ReMo2S5Te in Cm by rev-vdW-DF2 -> formation energy -0.72 eV/atom
PdCuAsO in P4/nmm by WC (remark: doubtful: it includes the strain energy of another functional's geometry) -> formation energy -0.28 eV/atom
Ta3NbRe2 in P4/mmm by MS-PBEl -> formation energy -0.31 eV/atom
NbCd2Ag in P4/mmm by r²SCAN+SOC -> formation energy 0.05 eV/atom
Ce2O2Te in P-3m1 by DFT (LDA) (remark: doubtful: it includes the strain energy of another functional's geometry) -> formation energy -2.92 eV/atom
ZrPt2Cu in I4/mmm by DFT-r2SCAN -> formation energy -0.89 eV/atom
Ta2NbRu6Pt3 in C2/m by DFT-r2SCAN -> formation energy -0.48 eV/atom
AgTaO3 in R-3c by DFT-HSE06 -> formation energy -2.09 eV/atom
Al5AsSb4 in R3m by DFT-r2SCAN -> formation energy -0.30 eV/atom
KNa2CdH5 in Immm by optB88-vdW (remark: doubtful: it includes the strain energy of another functional's geometry) -> formation energy -0.14 eV/atom
CuInSn in F-43m by PET-OMAD-S (machine-learned potential) -> formation energy -0.03 eV/atom
Hf2ZrSe4S2 in Cm by optB88-vdW (remark: doubtful: it includes the strain energy of another functional's geometry) -> formation energy -1.45 eV/atom
InGaAl2N4 in Cm by DFT (LDA) (remark: doubtful: it includes the strain energy of another functional's geometry) -> formation energy -1.07 eV/atom
LaYRhNi in Amm2 by PET-OMat-S (machine-learned potential) -> formation energy -0.57 eV/atom
SnSi6C in P3m1 by DFT-r2SCAN -> formation energy 0.42 eV/atom
Ti3PtS4Se2Te2 in P1 by r²SCAN+D3(BJ) -> formation energy -1.09 eV/atom
Ba4Ga3Si5 in P3m1 by PET-OMat-S (machine-learned potential) -> formation energy -0.42 eV/atom
CsRbLi4P2 in Pmm2 by PET-MAD-S 1.6+D3(BJ) (machine-learned potential) -> formation energy -0.67 eV/atom
Cd3Zn2Se2S2Te in Imm2 by DFT-r2SCAN -> formation energy -0.76 eV/atom
Pt5Se6Te4 in P3m1 by rVV10 -> formation energy -0.34 eV/atom
Ti4MoIr3 in P4/mmm by vdW-DF-C09 (remark: doubtful: it includes the strain energy of another functional's geometry) -> formation energy -0.74 eV/atom
Ba4PoTe3 in Pm-3m by rMS-RPBEl -> formation energy -1.82 eV/atom
TiNiSi2 in P4/nmm by DFT-PBEsol -> formation energy -0.69 eV/atom
GaAl6BN8 in F-43m by WC (remark: doubtful: it includes the strain energy of another functional's geometry) -> formation energy -1.37 eV/atom